| formula | functional | remark | reaction energy relative to isolated adsorbed species, without coadsorbate interactions [eV] |
|---|---|---|---|
| Rh(100) surface reaction H* + AlF* → HF* + Al* | RPBE//rev-vdW-DF2 | this method puts whole depositions too far uphill | 2.07 |